diamond cubic Si (Fd-3m), N–vacancy pair (N_Si–V_Si), charge 0, spin 1/2, about Cs symmetry, nucleus: Si with 4 Si at 2.34 to 2.38 Å, 5.9 Å from the atom with the most spin, mean of 2 alike by PBEsol on HSE06 geometries (remark: the isotropic part lacks core polarization) -> ²⁹Si Fermi contact term -17.4 MHz, A_dip(²⁹Si) (A∥ = A_iso + 2A_dip) -3.76 MHz